Simulation summary

Crystal & Space group & Functional & net magnetic moment μ [Bohr magnetons per atom] \\
\hline
RhTa$_{2}$S$_{6}$ & C2/m & rev-vdW-DF2 & 0.0 \\
Cd$_{2}$Zn$_{2}$TlAs$_{3}$ & P6$_{3}$/mmc & r2SCAN+rVV10 & 0.0 \\